Simulation summary

Within DFT (r2SCAN), orthorhombic AlNi (Pmmn, No. 59) is found to have a lowest zone-center optical phonon frequency (negative if imaginary) of 109.8 1/cm.

cubic Al₄ZrY (F4̄3m, No. 216) was studied in hybrid DFT (HSE06), where its lowest zone-center optical phonon frequency (negative if imaginary) equals 159.0 1/cm.

Within rVV10, rhombohedral SnZrMoSe₆ (R3, No. 146) is found to have a lowest zone-center optical phonon frequency (negative if imaginary) of 42.05 1/cm.

Sn2Pb2S2TeSe (Pm) was studied in r2SCAN+rVV10, where its lowest zone-center optical phonon frequency (negative if imaginary) equals 26.34 1/cm.